Compound  Space group  Functional  Bulk modulus [GPa]
Mg2Sc6N  Fm-3m  HISS  66
Ca2RuGa3  R-3m, #166  PET-OMat-S (machine-learned potential)  71